First-principles data

| crystal | symmetry | system | theory | result |
|---|---|---|---|---|
| VNbO4 | Imm2 | (100) surface, 5.9 Å film | PBEsol | mean nearest-neighbor separation 1.830 Å; vertical distance between the film's topmost and bottommost nuclei 5.197 Å; shortest interatomic distance 1.793 Å |
| Ge2N2O | Cmc21 | (010) surface, 5.8 Å film | PBE | mean nearest-neighbor separation 1.772 Å; vertical distance between the film's topmost and bottommost nuclei 4.380 Å; shortest interatomic distance 1.736 Å |
| rock salt ZnO(110) surface | - | 9.2 Å film | PBE | mean nearest-neighbor separation 2.067 Å; vertical distance between the film's topmost and bottommost nuclei 7.556 Å; shortest interatomic distance 2.041 Å |
| GaInAsSb(11$\bar{2}$0) surface | R3m | 4.4 Å film | PBE | mean nearest-neighbor separation 2.549 Å; vertical distance between the film's topmost and bottommost nuclei 2.841 Å; shortest interatomic distance 2.463 Å |
| Mg$_{6}$S$_{3}$Te$_{2}$Se(10$\bar{1}$0) surface | P31m | 12.8 Å film | PBE | mean nearest-neighbor separation 2.500 Å; vertical distance between the film's topmost and bottommost nuclei 11.72 Å; shortest interatomic distance 2.375 Å |
| CuTaO3 | R-3c | (11-20) surface, 5.2 Å film | PBEsol | mean nearest-neighbor separation 1.875 Å; vertical distance between the film's topmost and bottommost nuclei 4.761 Å; shortest interatomic distance 1.798 Å |
| WNbSe$_{4}$ | C2/m | atomically thin sheet, 1 layer | PBE+D3(BJ) | mean nearest-neighbor separation 2.552 Å; thickness between the outermost atoms 3.437 Å; lattice parameter a 3.366 Å; b 5.827 Å |
| Ta2Pt2S6TeSe | - | sheet | PBEsol | mean nearest-neighbor separation 2.427 Å; thickness between the outermost atoms 3.363 Å; lattice parameter a 6.840 Å; b 11.84 Å; average distance d$_{avg}$ from Se to the 3 nearest atoms 2.592 Å; average distance d$_{avg}$ from Te to the 3 nearest atoms 2.758 Å |
| ordered HfTe$_{1.5}$S$_{1.5}$ | Pm | atomically thin sheet, 1 layer | PBE+D3(BJ) | mean nearest-neighbor separation 2.615 Å; thickness between the outermost atoms 6.788 Å; lattice parameter a 3.704 Å; b 5.370 Å |
| In$_{3}$Sb$_{3}$Se$_{2}$STe$_{6}$ | - | atomically thin sheet | PBEsol | mean nearest-neighbor separation 2.841 Å; thickness between the outermost atoms 6.902 Å; lattice parameter a 7.190 Å; average distance d$_{avg}$ from Se to the 3 nearest atoms 2.805 Å; average distance d$_{avg}$ from S to the 3 nearest atoms 2.678 Å |
| ordered W$_{0.2}$Mo$_{0.8}$(010) surface | Fmmm | 6.7 Å film | PBEsol | mean nearest-neighbor separation 2.654 Å; vertical distance between the film's topmost and bottommost nuclei 4.300 Å; shortest interatomic distance 2.648 Å |
| LuF$_{3}$(10$\bar{1}$0) surface | P$\bar{3}$m1 | 6.7 Å film | PBEsol | mean nearest-neighbor separation 2.164 Å; vertical distance between the film's topmost and bottommost nuclei 5.390 Å; shortest interatomic distance 2.150 Å |
| MnNbB$_{2}$(010) surface | Amm2 | 4.8 Å film | PBE | mean nearest-neighbor separation 1.988 Å; vertical distance between the film's topmost and bottommost nuclei 3.138 Å; shortest interatomic distance 1.700 Å |
| LiCoOSe | R3m | (11-20) surface, 6.3 Å film | PBEsol | mean nearest-neighbor separation 1.950 Å; vertical distance between the film's topmost and bottommost nuclei 5.643 Å; shortest interatomic distance 1.814 Å |
| Al$_{5}$Ni$_{2}$CoRh$_{2}$(100) surface | C2/m | 11.7 Å film | PBEsol | mean nearest-neighbor separation 2.425 Å; vertical distance between the film's topmost and bottommost nuclei 10.39 Å; shortest interatomic distance 2.314 Å |
| PtRh(110) surface | P4/mmm | 7.7 Å film | PBEsol | mean nearest-neighbor separation 2.672 Å; vertical distance between the film's topmost and bottommost nuclei 5.646 Å; shortest interatomic distance 2.670 Å |
| InTe(101) surface | I4/mcm | 8.1 Å film | PBEsol | mean nearest-neighbor separation 2.870 Å; vertical distance between the film's topmost and bottommost nuclei 6.213 Å; shortest interatomic distance 2.662 Å |
| Nb$_{4}$N$_{5}$(001) surface | I4/m | 8.6 Å film | PBE | mean nearest-neighbor separation 2.063 Å; vertical distance between the film's topmost and bottommost nuclei 6.866 Å; shortest interatomic distance 2.023 Å |
| PtCoSi$_{4}$(101) surface | P4/mmm | 6.4 Å film | PBEsol | mean nearest-neighbor separation 2.308 Å; vertical distance between the film's topmost and bottommost nuclei 4.622 Å; shortest interatomic distance 2.256 Å |
| ordered SrSe$_{0.5}$S$_{0.5}$(110) surface | P4/mmm | 15.5 Å film | r2SCAN | mean nearest-neighbor separation 3.039 Å; vertical distance between the film's topmost and bottommost nuclei 12.54 Å; shortest interatomic distance 2.964 Å |
| monoclinic HfO2 | P21/c | (010) surface, 5.2 Å film | PBEsol | mean nearest-neighbor separation 1.969 Å; vertical distance between the film's topmost and bottommost nuclei 4.128 Å; shortest interatomic distance 1.920 Å |
| PbSe | Cmcm | atomically thin sheet, 3 layers | rev-vdW-DF2 | mean nearest-neighbor separation 2.839 Å; thickness between the outermost atoms 14.85 Å; mean spacing of neighbouring layers 6.001 Å |
| TiSi | Cmmm | (010) surface, 6.3 Å film | PBE | mean nearest-neighbor separation 2.643 Å; vertical distance between the film's topmost and bottommost nuclei 4.181 Å; shortest interatomic distance 2.642 Å |
| B33 ZrNi | Cmcm | (010) surface, 4.9 Å film | PBEsol | mean nearest-neighbor separation 2.577 Å; vertical distance between the film's topmost and bottommost nuclei 2.607 Å; shortest interatomic distance 2.523 Å |
| beta-ZrNCl | - | atomically thin sheet, 3 layers | PBE+D3(BJ) | mean nearest-neighbor separation 2.336 Å; thickness between the outermost atoms 24.60 Å; mean spacing of neighbouring layers 9.185 Å |
| B$_{4}$N$_{3}$P(010) surface | Cm | 4.1 Å film | r2SCAN | mean nearest-neighbor separation 1.559 Å; vertical distance between the film's topmost and bottommost nuclei 3.648 Å; shortest interatomic distance 1.450 Å |
| low-temperature Sn$_{2}$Ni$_{3}$(100) surface | - | 7.1 Å film | PBEsol | mean nearest-neighbor separation 2.502 Å; vertical distance between the film's topmost and bottommost nuclei 6.141 Å; shortest interatomic distance 2.398 Å |
| ordered Sc$_{0.5}$Al$_{0.5}$N(10$\bar{1}$0) surface | R$\bar{3}$m | 3.5 Å film | PBE | mean nearest-neighbor separation 1.948 Å; vertical distance between the film's topmost and bottommost nuclei 2.349 Å; shortest interatomic distance 1.873 Å |
| TiPdSi2 | P21/m | (010) surface, 3.5 Å film | PBEsol | mean nearest-neighbor separation 2.454 Å; vertical distance between the film's topmost and bottommost nuclei 2.174 Å; shortest interatomic distance 2.317 Å |
| L11 CoPt(11$\bar{2}$0) surface | - | 5.4 Å film | PBE | mean nearest-neighbor separation 2.505 Å; vertical distance between the film's topmost and bottommost nuclei 4.006 Å; shortest interatomic distance 2.457 Å |
| rutile VO$_{2}$(100) surface | P4$_{2}$/mnm | 9.2 Å film | PBE | mean nearest-neighbor separation 1.843 Å; vertical distance between the film's topmost and bottommost nuclei 8.850 Å; shortest interatomic distance 1.756 Å |
| MoLiC$_{2}$(11$\bar{2}$0) surface | R$\bar{3}$m | 9.2 Å film | r2SCAN | mean nearest-neighbor separation 1.993 Å; vertical distance between the film's topmost and bottommost nuclei 7.896 Å; shortest interatomic distance 1.877 Å |